At the non-spin-polarized r²SCAN+rVV10//rev-vdW-DF2 in VASP level, the reaction C2* → 2 C* on CoSi2(111) (remark: the same calculation in rev-vdW-DF2 missed its lab check; these minima needn't be the lowest) shows a forward activation energy from the local minimum immediately preceding the transition state of 1.923 eV and an activation energy for the back reaction from the local minimum just after the saddle point of -0.007 eV.